NaCaBiI6 (P312, No. 149) was studied in vdW-DF-cx, where its magnetization M equals 0.00 μ_B/atom.